{"compound": "Ga1 Ge2 Mg1 Mn2", "space_group": "P4mm", "method": "DFT-r2SCAN", "noncollinear stabilization energy relative to the most stable collinear configuration [meV per magnetic atom]": 35.0, "energy gain of noncollinear order at fixed geometry [meV per magnetic atom]": 25.8, "noncoplanar stabilization energy relative to the most stable coplanar or collinear spin configuration [meV per magnetic atom]": 0.0, "stabilisation energy of the lowest-energy order found (collinear or non-collinear) with respect to the candidate's own magnetic order [meV per magnetic atom]": 35.0, "energy of the FM state above the lowest magnetic order (collinear or noncollinear) [meV per magnetic atom]": 72}
{"compound": "B34 O9 S28", "space_group": "R3", "method": "r2SCAN+rVV10", "E_f [eV atom⁻¹]": -0.90}